rev-vdW-DF2//r2SCAN+rVV10 predicts that the reaction MoO2Cl2 → MoO2Cl* + Cl* at a full inhibitor layer of (dimethylamino)trimethylsilane (bound by SiMe3(NMe2) + H* → SiC3H9* + C2H7N; 2.5 per nm²) on amorphous HfO2 surface with an OH density of 6.7 nm⁻² (lateral cell area: 1.19 nm²) (remark: not checked against measurements; one patch of a glass that a learned potential made) has an ETS relative to the separated reactants of 0.40 eV, a barrier height measured from the adsorbed state of 1.23 eV and a change in transition-state energy due to the inhibitor (inhibited − uninhibited, most favorable site on each) of 1.74 eV. optB88-vdW//r2SCAN+rVV10 predicts that the reaction Hf(NMe2)4 → C8H23HfN4* + H* (by C-H scission; Hf(NMe2)4 = tetrakis(dimethylamido)hafnium) at a full inhibitor layer of ethanethiol (bound by EtSH → C2H5S* + ½ H2; 6.1 per nm²) on pristine W(110) (lateral cell area: 1.48 nm²) (remark: not checked against measurements; other bonds change too; the inhibitors move aside, over an unknown barrier) has a reaction energy to the adsorbed products, relative to the separated reactants of 1.49 eV. DD-PBE0 on HSE06 geometries predicts that Si_{Al}-v_{Al} in alpha-Al2O3 (charge +1, spin 3/2, about C3 symmetry, nucleus: Al with 6 O at 1.80 to 2.07 Å, 1.94 Å from the atom with the most spin, mean of 3 alike) (remark: the ground state is unsure; the isotropic part lacks core polarization) has a ²⁷Al Fermi contact coupling A_iso of -5.55 MHz and a b(²⁷Al) = (A∥ − A_iso)/2 of 0.49 MHz. r2SCAN ΔSCF on HSE06 geometries gives a Ga atom (bonded to 2 N at 2.00 to 2.01 Å and 1 Al at 2.77 Å; 2.3 Å from the defect's centre; 0.5 Å into the Al0.25Ga0.75N from the interface at the Ga face (0001) of Al0.25Ga0.75N) at an N vacancy (charge +1; 1.5 Å into the Al0.25Ga0.75N from the interface at the Ga face (0001) of Al0.25Ga0.75N) in a stack of Al0.25Ga0.75N(0001)–Al2O3 interface structure (remark: atoms' shifts narrowly missed their lab check; one small model of the interface; the glass has partly ordered; includes a wider rearrangement of the stack; atoms move off their sites) a Ga 2p binding energy shift referenced to the average in the interior of defect-free Al0.25Ga0.75N of 0.15 eV. rev-vdW-DF2 gives SiF4 on clean RuAl(110) (coverage 1.00 per nm², reacted: split into SiF3 (on Ru) and F (on Al and Ru), 1 Si-F bond opened) (remark: the same calculation in r2SCAN+rVV10 missed its lab check; other products may be lower) an E_ads for reactive adsorption from the gas phase (negative if exothermic) of -0.78 eV. PBEsol ΔSCF on r2SCAN+rVV10 geometries predicts that a Cl atom (bonded to 3 Ru of the surface) of reacted BCl3 (split into BCl2 (on Ru) and Cl (on Ru)) on bare Ru(0001) (coverage 0.99 per nm²) (remark: not checked against measurements; other products may be lower) has a Cl 2p3/2 core-electron binding energy shift (ΔCEBE) relative to Cl bound to B in an isolated BCl3 molecule once the adsorbate-free substrate's work function is added of -2.76 eV. rev-vdW-DF2//r2SCAN+rVV10 gives the reaction MoCp2H2 → MoH(C5H5)2* + H* (MoCp2H2 = bis(cyclopentadienyl)dihydridomolybdenum) on amorphous WO3 with 4.1 OH/nm² (model of the native oxide on W) (lateral cell area: 1.46 nm²) (remark: not checked against measurements; one patch of a glass that a learned potential made) a reaction energy to the adsorbed products, relative to the separated reactants of -0.50 eV. r2SCAN+rVV10 gives atomic Cl adsorbed on hydroxylated hexagonal La2O3(0001), with 10.0 OH per nm² (coverage 0.83 per nm²) (remark: not checked against measurements; one of several forms of this termination; the surface is metastable, as it has a lower form) a ΔE_ads (negative means binding) of -2.47 eV and an adsorption energy with respect to 1/2 Cl2(g) of -1.16 eV. r2SCAN+rVV10 predicts that polar orthorhombic (Pca21) HfO2 with Al on 6.25% of the cation sites and F on 3.12% of the anion sites (stress-free, one quasi-random Hf30Al2O62F2 cell, single domain, axis 1 the long one and 3 along the polarization as counted from fluorite) has a clamped-ion piezoelectric constant e33 of 0.57 C/m2, a relaxed-ion minus clamped-ion piezoelectric constant e33 of -2.14 C/m2 and an elastic stiffness coefficient C33, clamped-ion contribution of 457 GPa. scalar-relativistic r2SCAN gives the C + Pb system (two neutral atoms in free space) (spin treatment: unrestricted, state: lowest found) a twice the total spin projection (2S_z) at 1.8 Å of 2 and a twice the total spin projection (2S_z) at 2 Å of 2. RPBE//rev-vdW-DF2 predicts that the elementary step *CH3C(O)CHC(CH2)O → *CH3CCHC(CH2)O + *O over Sc/Si-terminated ScSi(010) (lattice parameters ordered c < a < b) (remark: not checked against measurements; the program warned about an electronic state) has a ΔE of reaction with adsorbates at infinite separation of 0.13 eV. transition-state theory on rev-vdW-DF2//r2SCAN+rVV10 gives tetrakis(dimethylamido)hafnium adsorbed on a full inhibitor layer of acetic acid (bound by AcOH + OH* → C2H3O2* + H2O; 4.1 per nm²) on amorphous TiO2 surface with an OH density of 4.1 nm⁻² (supercell area 1.46 nm², p_gas = 10 Pa) (remark: not checked against measurements; one patch of a glass that a learned potential made; with estimated vibrations) a log10 of the equilibrium site occupancy (fraction of sites) by the intact molecule at 250 °C, neglecting reactions of -11.3.